1. hydroxylated α-Al2O3(0001) (15.3 bridging OH/nm²), O atom (in C6H17HfN2O; bonded to H and Hf; accepting an H bond from O) of the adsorbed product of the step O-Hf(NEtMe)3* + H2O → O-Hf(NEtMe)2(OH)* + HNEtMe (earlier: Hf(NEtMe)4 binds at O-H and loses NEtMe as HNEtMe), adsorption density 0.73 nm⁻²: HSE06 ΔSCF on r²SCAN+rVV10 geometries (remark: not checked against measurements; the product may have lower forms) O 1s chemical shift referenced to the oxygen atom bonded to 2 H in the free H2O molecule -4.83 eV
2. quartz (silica) (P3221, no. 154), point defect Ir(Si), charge +1, atom: O with 1 Si at 1.69 Å and 1 Ir at 1.81 Å, 1.8 Å from the defect: PBEsol ΔSCF on r²SCAN geometries (remark: such values missed their lab check) O 1s core-level shift relative to the perfect crystal 1.38 eV
3. monoclinic hafnium oxide, H(i)–Al(Hf) complex, charge 0, atom: O with 1 H at 0.98 Å, 1 Al at 2.18 Å and 2 Hf at 2.26 to 2.28 Å, 1.0 Å from the defect: r²SCAN ΔSCF (remark: such values missed their lab check) O 1s binding energy shift with respect to the corresponding site in the pristine bulk 1.94 eV, ΔEB(O 1s) relative to the perfect-crystal O site average 1.69 eV, initial-state component of the oxygen 1s XPS chemical shift, referenced to the same crystallographic site in the defect-free host 1.25 eV, final-state contribution to the O 1s core-level shift relative to the same site in the perfect crystal 0.69 eV
4. InGaZnO4 (P2/m), Hf on Ga's site, Ga and Zn ordered in rows, charge +1, atom: O with 1 Ga at 1.90 Å, 1 Hf at 1.99 Å and 2 Zn at 2.01 to 2.44 Å, 2.0 Å from the defect: HSE06 ΔSCF on r²SCAN geometries (remark: such values missed their lab check) O 1s binding energy shift with respect to the corresponding site in the pristine bulk 0.56 eV, ΔEB(O 1s) relative to the perfect-crystal O site average 0.83 eV
5. amorphous In-Zn oxide (In:Zn = 1:1), O atom (neighbours Zn at 2.00 Å (which has 3 O), Zn at 2.02 Å (5 O), In at 2.06 Å (5 O), In at 2.14 Å (5 O); 2.75 Å from the defect) at an O vacancy holding one H (charge +1; as H on metal; the missing O was bonded to 3 In and 1 Zn; nearest metals Zn at 1.9 Å, In at 2.2 Å, In at 2.6 Å, In at 2.7 Å and Zn at 2.7 Å): LAK ΔSCF on r²SCAN geometries (remark: not checked against measurements; a learned potential made the glass; without the cell's charged background, about 0.2 eV higher per unit of positive charge) O 1s binding energy relative to the average for oxygen in the defect-free film 0.31 eV
6. a-SiO2/a-InGaZnO4 stack, O atom (bonded to 1 Ga at 1.84 Å and 2 In at 2.12 to 2.14 Å; 1.3 Å into the amorphous InGaZnO4 from the interface) in a stack: r²SCAN ΔSCF on HSE06 geometries (remark: atoms' shifts narrowly missed their lab check; one small model of the interface) O 1s binding energy shift relative to the average inside the amorphous InGaZnO4 -0.23 eV
7. Mo(110)-(2×1)-O (θ = 1/2, 3-fold hollow sites), O atom (bonded to C and Al, and to 2 Mo of the surface) of intact adsorbed AlMe2(OiPr), adsorption density 0.89 nm⁻²: PBEsol ΔSCF on r²SCAN+rVV10 geometries (remark: not checked against measurements; at best metastable, as a reacted form is lower) core-level O 1s binding-energy shift (relative to O bonded to C and Al in gaseous AlMe2(OiPr), after adding the adsorbate-free surface's work function) 0.08 eV
8. amorphous In-Ga-Zn oxide (In:Ga:Zn = 5:1:6), O atom (of a hydroxyl; neighbours Zn at 2.03 Å (which has 4 O), In at 2.29 Å (5 O); H at 0.988 Å; 0.99 Å from the defect) at interstitial H (charge -1; as a hydroxyl; nearest metals In at 2.6 Å, Zn at 2.6 Å, In at 2.7 Å, Zn at 2.7 Å and In at 2.8 Å): HSE06 ΔSCF on r²SCAN geometries (remark: a learned potential made the glass; the structure isn't a minimum in HSE06; it may ionize in a larger cell; metals trap two of the electrons, and in HSE06 such forms are almost never as stable as charge +1; without the cell's charged background, about 0.2 eV higher per unit of positive charge) O 1s binding energy relative to the average for oxygen in the defect-free film 0.49 eV
9. SiO2 on the {0001} faces of 4H-SiC (structural model 4), O atom (bonded to 2 Si at 1.64 Å with an angle of 131°; 3.1 Å from the defect's centre; 0.9 Å into the amorphous SiO2 from the interface at the Si face (0001) of 4H-SiC) at a regular C-C bond with added H (charge 0; spin moment 1 μB; 1.0 Å into the 4H-SiC from the interface at the Si face (0001) of 4H-SiC) in a stack: HSE06 ΔSCF (remark: atoms' shifts narrowly missed their lab check; one small model of the interface; the mean of any spin-split line; the passivant doesn't stay bonded at the defect; the named bond stays whole, and another breaks) ΔEB(O 1s) relative to the same atom in the defect-free system 0.05 eV
10. clean CoSi2(111) surface with Si–Co–Si trilayer termination, O atom (bonded to 3 Si of the surface) of reacted O3 (split into 2 × O (on Si) and O (on Co and Si)), adsorption density 0.91 nm⁻²: r²SCAN ΔSCF on r²SCAN+rVV10 geometries (remark: not checked against measurements; other products may be lower) core-level O 1s binding-energy shift (relative to O bonded to 2 O in gaseous O3, after adding the adsorbate-free surface's work function) -10.72 eV, initial-state part of the O 1s shift (relative to O bonded to 2 O in gaseous O3, after adding the adsorbate-free surface's work function) -6.36 eV, final-state (screening) part of the O 1s shift (relative to O bonded to 2 O in gaseous O3, after adding the adsorbate-free surface's work function) -4.36 eV
11. silicon-I, O(i)–C(i) complex, charge 0, atom: O with 3 Si at 1.75 to 1.86 Å, part of the defect: r²SCAN ΔSCF (remark: such values missed their lab check; one k-point can split like atoms by about 0.3 eV) O 1s XPS chemical shift vs. interstitial O (q = 0) 1.47 eV, O 1s initial-state CLS vs. O_i (q = 0) 1.77 eV, final-state component of the O 1s CLS (vs. O_i with q = 0) -0.30 eV
12. amorphous phase of In-Ga-Zn-O with 3:1:2 cation stoichiometry, O atom (of those within 4 Å) whose 1s level changes most at an O vacancy (charge +2): LAK ΔSCF on r²SCAN geometries (remark: not checked against measurements; a learned potential made the glass; without the cell's charged background, about 0.2 eV higher per unit of positive charge; some sites include a lasting rearrangement of the glass) mean shift in O 1s core-electron binding energy (ΔCEBE) across 21 sites, measured from the oxygen average in the defect-free film 0.40 eV, O 1s chemical shift with respect to the average O 1s binding energy in the defect-free film, lowest of 21 sites -0.46 eV, O 1s core-level binding energy shift relative to the O average in the defect-free film (maximum over 21 sites) 1.23 eV, mean O 1s core-level binding-energy shift over the 3 sites bonded to 2 In, 1 Ga and 1 Zn (relative to the O mean in the defect-free film) 0.48 eV, ΔBE(O 1s) vs. the defect-free film's O mean, avg. of the 3 sites bonded to 2 In + 2 Zn 0.53 eV, mean O 1s core-level binding-energy shift over the 3 sites bonded to 3 In (relative to the O mean in the defect-free film) -0.14 eV
13. SiO2/Si3N4 interface, O atom (bonded to 2 Si at 1.59 to 1.61 Å with an angle of 134°; 4.1 Å from the defect's centre; 0.7 Å into the amorphous SiO2 from the interface) at an O vacancy (charge 0; 2.7 Å into the amorphous SiO2 from the interface) in a stack: PBEsol ΔSCF on HSE06 geometries (remark: atoms' shifts narrowly missed their lab check; one small model of the interface) ΔEB(O 1s) relative to the same atom in the defect-free system -0.01 eV, initial-state O 1s binding energy shift relative to the same atom in the defect-free structure -0.04 eV, screening part of the defect-induced O 1s core-level shift (same atom, with vs. without the defect) 0.03 eV
14. amorphous oxide of Ga and Zn in the atomic ratio 5:1, O atom (neighbours Ga at 1.88 Å (which has 4 O), Ga at 1.92 Å (5 O), Zn at 1.93 Å (5 O); 2.4 Å from the defect) at interstitial H (charge -1; as H on metal; nearest metals Ga at 1.7 Å, Ga at 2.0 Å, Ga at 2.5 Å, Zn at 2.9 Å and Ga at 3.1 Å): HSE06 ΔSCF on r²SCAN geometries (remark: not checked against measurements; a learned potential made the glass; usually not the lowest form at this charge; without the cell's charged background, about 0.2 eV higher per unit of positive charge) O 1s binding energy relative to the average for oxygen in the defect-free film -1.02 eV
15. HfO2 on Si(001), O atom (bonded to 3 Hf at 2.09 to 2.12 Å; 3.2 Å from the defect's centre; 2.4 Å into the amorphous HfO2 from the interface) at a Si dangling bond (backed by three Si) with added Cl (charge 0; 0.3 Å into the amorphous HfO2 from the interface) in a stack: HSE06 ΔSCF (remark: atoms' shifts narrowly missed their lab check; one small model of the interface) O 1s binding energy shift relative to the average inside the defect-free amorphous HfO2 -0.15 eV
16. a-ZrO2/a-Al2O3 stack, O atom (bonded to 1 Al at 1.88 Å and 2 Zr at 2.05 to 2.14 Å; 2.8 Å from the defect's centre; 1.7 Å into the amorphous ZrO2 from the interface) at an O vacancy (charge +2; 3.1 Å into the amorphous ZrO2 from the interface) in a stack: HSE06 ΔSCF (remark: atoms' shifts narrowly missed their lab check; one small model of the interface; includes a wider rearrangement of the stack) ΔEB(O 1s) relative to the same atom in the defect-free system 0.82 eV
17. nitrided SiO2 layer on (001)-oriented Si, O atom (bonded to 2 Si at 1.63 to 1.64 Å with an angle of 152°; 1.6 Å from the defect's centre; 5.5 Å into the amorphous SiO2 from the interface) at a Si dangling bond (backed by three O) (charge 0; spin moment 1 μB; 5.9 Å into the amorphous SiO2 from the interface) in a stack: HSE06 ΔSCF (remark: atoms' shifts narrowly missed their lab check; one small model of the interface; the mean of any spin-split line) ΔEB(O 1s) relative to the same atom in the defect-free system -0.13 eV
18. hydroxylated hexagonal La2O3(0001), with 10.0 OH per nm², surface O atom (bonded to 5 La; 3.2 Å below the surface's top heavy atom; one of 4 alike): r²SCAN ΔSCF on r²SCAN+rVV10 geometries (remark: its lab check passed, but had no case like this; one of several forms of this termination; the surface is metastable, as it has a lower form; the substrate's O line converged slowly; a little less sure, as it converged slowly) O 1s CLS relative to the substrate component -0.18 eV, final-state component of the O 1s CLS (referenced to the substrate line) 0.00 eV
19. Al2O3/Ge(001) interface, O atom (bonded to 2 Al at 1.69 to 1.72 Å with an angle of 130°; 0.9 Å into the amorphous Al2O3 from the interface) in a stack: HSE06 ΔSCF (remark: atoms' shifts narrowly missed their lab check; one small model of the interface) O 1s binding energy shift relative to the average inside the amorphous Al2O3 -1.79 eV
20. amorphous oxide of In and Ga in the atomic ratio 1:2, O atom (neighbours Ga at 1.89 Å (which has 5 O), Ga at 1.93 Å (5 O), In at 2.05 Å (4 O); 3.0 Å from the defect) at an O vacancy holding two H (charge 0; as two H on metals; the missing O was bonded to 1 In and 2 Ga; nearest metals Ga at 1.9 Å, In at 2.4 Å, In at 3.1 Å, Ga at 3.3 Å and Ga at 3.4 Å): LAK ΔSCF on r²SCAN geometries (remark: not checked against measurements; a learned potential made the glass; includes a lasting rearrangement of the glass) O 1s binding energy relative to the average for oxygen in the defect-free film -0.73 eV
21. amorphous HfO2 on amorphous InGaZnO4, O atom (bonded to 3 Hf at 2.09 to 2.22 Å and 1 Zn at 2.17 Å; 1.5 Å into the amorphous HfO2 from the interface) in a stack: PBEsol ΔSCF on HSE06 geometries (remark: atoms' shifts narrowly missed their lab check; one small model of the interface; the band offset between the layers probably has the wrong sign) O 1s binding energy shift relative to the average inside the amorphous InGaZnO4 -0.24 eV, O 1s binding energy shift without final-state screening, measured from the average line inside the amorphous InGaZnO4 -0.39 eV, final-state screening component of the O 1s XPS shift from the mean line in the bulk-like region of the amorphous InGaZnO4 0.15 eV
22. bare Cu(111) slab, O atom (bonded to Mo) of intact adsorbed MoOCl4, adsorption density 1.14 nm⁻²: RPBE ΔSCF on r²SCAN+rVV10 geometries (remark: not checked against measurements; at best metastable, as a reacted form is lower; a charge-transfer final state, so the main line may lie higher) O 1s CLS vs. Mo-bonded O in gas-phase MoOCl4 (WF of the adsorbate-free surface added) -3.39 eV
23. RuAl(110) (clean surface), O atom (in CO; bonded to C) of reacted Cr(CO)6 (split into C5CrO5 (on Al and Ru) and CO (on Al and Ru)), adsorption density 1.00 nm⁻²: PBEsol ΔSCF on r²SCAN+rVV10 geometries (remark: not checked against measurements; other products may be lower) O 1s CLS vs. C-bonded O in gas-phase Cr(CO)6 (WF of the adsorbate-free surface added) -4.25 eV
24. HfZrO4 (Pc), Si on Hf's site next to a vacancy of O, polar orthorhombic phase, Hf and Zr in alternate (001) planes, charge -2, on the O site with 2 Hf at 2.04 to 2.13 Å and 1 Zr at 2.17 Å, atom: O with 1 Si at 1.74 Å, 1 Hf at 2.08 Å and 1 Zr at 2.37 Å, 1.7 Å from the defect: r²SCAN ΔSCF (remark: such values missed their lab check) O 1s binding energy shift with respect to the corresponding site in the pristine bulk 0.32 eV, ΔEB(O 1s) relative to the perfect-crystal O site average 0.10 eV, initial-state component of the oxygen 1s XPS chemical shift, referenced to the same crystallographic site in the defect-free host 0.35 eV, final-state contribution to the O 1s core-level shift relative to the same site in the perfect crystal -0.03 eV